Li₂O₁₃Sr₃V₄ (I4/mmm) by PBE+U → largest on-site spin moment 0.860 μ_B